Germanium-site antimony in argutite (GeO2) (dopant: Sb, 25%) was studied in PBEsol, where its lattice parameter a equals 4.570 Å, its unit-cell edge length c equals 3.020 Å, its average of the 6 shortest interatomic distances from the doping site equals 2.047 Å and its relative variation of the volume per atom equals 11.53 %.
Within LDA, Zn2SeTe (P-4m2, No. 115) is found to have a compression modulus of 63 GPa.
MnKCsH6 (F-43m, No. 216) was studied in AM05, where its largest local spin magnetic moment μ_spin equals 3.067 Bohr magnetons.
Within PBE, the (10-10) surface of CoNiTe4 (P-3m1) (10.0 Å film) is found to have a workfunction of 4.74 eV.
The (111) surface of fluorite-type LuH2 (Fm-3m) (11.6 Å film) was studied in PBE, where its surface formation energy equals 0.87 J/m2.
A sheet of 1T-HfS2 (N = 3 layers) was studied in PBE+D3(BJ), where its cleavage energy equals 0.41 J/m2.
Within PBE+D3(BJ), a neutral Se vacancy in Sb2SeTe2 (R3m) (35-atom cell) is found to have an average outward movement of the atoms coordinating the defect site of -0.099 Å and a max. displacement of host atoms of 0.105 Å.
Within PW91, AlGa4InP6 (P1, No. 1) is found to have a calculated widest gap in the density of states around EF of 1.344 eV and a calculated HOMO-LUMO gap of 1.344 eV.
Within PBE, LuY2Ni3Sb3 (P3m1) is found to have a G_VRH of 57.57 GPa, a Young's modulus (Voigt–Reuss–Hill average) of 143.1 GPa, a C11 of 166.9 GPa, a C12 of 52.32 GPa and a C13 of 59.53 GPa.
Within PET-MAD-S 1.6 (machine-learned potential), ZnLi5 (P-62m, No. 189) is found to have a compression modulus of 21 GPa.
Within PBE0@PBE, a (0 1 0)-oriented surface of TlAgSe (Pnma, No. 62) (9.2 Å thick layer) is found to have a calculated lowest direct band-gap energy E_dir of 2.519 eV.
A sheet of 4Hb-TaSe2 (N = 4 layers) was studied in PBE+D3(BJ), where its avg. NN distance rNN equals 2.594 Å, its geometric thickness (center to center of the outermost atoms) equals 21.77 Å and its mean layer spacing equals 6.135 Å.
zinc-blende CdSe (F-43m) was studied in B3LYP, where its calculated widest gap in the density of states around EF equals 2.086 eV and its calculated HOMO-LUMO gap equals 2.086 eV. As measured, it has a band gap of 1.7 eV (zincblende, 300 K).
Within PBE+D3(BJ), a sheet of HfSSe (P3m1, No. 156) (1-layer) is found to have an avg. NN distance rNN of 2.589 Å, a geometric thickness (center to center of the outermost atoms) of 3.041 Å and a lattice parameter a of 3.673 Å.
The (110) surface of HfTiGe2Si2 (F222) (4.4 Å film) was studied in PBE, where its surface formation energy equals 1.37 J/m2.
Within PBE, a (11-20)-oriented surface of MoSi3C4 (P3m1, No. 156) (6.2 Å thick layer) is found to have an ionization energy of 4.92 eV.
Within PBEsol, a neutral antimony-on-gold antisite defect in AuNiMn2Sb2 (R3m, No. 160) (supercell of 24 atoms) is found to have an electronic DOS in a window of about ±0.4 eV centered on the Fermi energy of 0.481 states/eV per atom, a spin polarization near the Fermi level of -10.00 %, a net magnetic moment of the simulation cell (spin only) of 32.94 Bohr magnetons and a largest local spin magnetic moment μ_spin of 3.758 Bohr magnetons.
Tantalum-site molybdenum in Co6TaTi (P4/mmm, No. 123) (on 1 of 4 sublattice sites) was studied in LDA, where its lattice parameter a equals 3.523 Å, its unit-cell edge length c equals 7.023 Å, its average of the 12 shortest interatomic distances from the doping site equals 2.476 Å and its relative variation of the volume per atom equals -0.526 %.
A sheet of CdGeI4 (Pm, No. 6) (1-layer) was studied in HSE06@PBE, where its calculated lowest direct band-gap energy E_dir equals 3.161 eV.
Within PBEsol, a (1 1 0)-oriented surface of NiSi (Pmmn, No. 59) (6.6 Å thick layer) is found to have a surface formation energy of 1.21 J/m2.
A neutral O interstitial in Sc2TiSiO7 (Cm) (33-atom cell, from the pure elements) was studied in rSCAN (remark: doubtful: it includes the strain energy of another functional's geometry), where its E_form equals 0.87 eV.
NbTaP2 (Cm, No. 8) was studied in PET-OMAD-S (machine-learned potential), where its G_VRH equals 100.5 GPa, its Young's modulus (Voigt–Reuss–Hill average) equals 256.2 GPa and its νH equals 0.274.
Zn2CdS3 (I-4m2, No. 119) was studied in HSE06@PBE, where its calculated Eg equals 2.57 eV.
A (10-10)-oriented surface of 3R-InCuO2 (3.9 Å thick layer) was studied in PBE, where its workfunction equals 5.57 eV.
Within PBE, a (11-20)-oriented surface of GaInAsSb (R3m, No. 160) (4.4 Å thick layer) is found to have an ionization energy of 4.99 eV.
Within LDA, a (11-20)-oriented surface of wurtzite MgTe (P6_3mc, No. 186) (11.4 Å thick layer) is found to have a conduction band minimum below the vacuum level of 3.64 eV.
Within PBE, NiFeB2 (Amm2, No. 38) is found to have a mean atomic volume of 8.0 Å^3/atom.
PtNi4La (Cmmm, No. 65) was studied in r2SCAN, where its calculated Eg equals 0.00 eV.
Within PBEsol, a (0 0 1)-oriented surface of rock-salt NaCl (Fm-3m, No. 225) (11.2 Å thick layer) is found to have a conduction band minimum below the vacuum level of 1.69 eV. In experiments on NaCl (rock salt, Fm-3m), the electron affinity is 0.5 eV (single crystal, from lowering of Na work function at Na colloids in NaCl, photoconductivity versus photoemission threshold).
CoNi (P-6m2) was studied in PET-OMat-S (machine-learned potential), where its mean atomic volume equals 10.8 Å^3/atom.
A (1 0 0)-oriented surface of eta2-CuAl (C2/m, No. 12) (18.9 Å thick layer) was studied in PBE, where its surface formation energy equals 1.32 J/m2.
Within PBE+D3(BJ), a sheet of BiSb3Se4Te2 (Pm, No. 6) (1-layer) is found to have an enthalpy of formation of -0.15 eV atom⁻¹.